First-principles data

tetragonal ordered Mg0.5Zn0.5O (P-4m2), at a pressure of 4 GPa by SevenNet-0+D3(BJ) (machine-learned potential) -> mean atomic volume 11.7 Å^3/atom
trigonal Sn3N4 (P31c) by PET-OMAD-S (machine-learned potential) -> mean atomic volume 16.9 Å^3/atom
orthorhombic ordered MgS0.2Se0.6Te0.2 (Imm2) by PBE -> mean atomic volume 27.5 Å^3/atom
MnFePtNi (Pmmm), +1.2% biaxial strain in the (001) plane by LDA -> mean atomic volume 11.9 Å^3/atom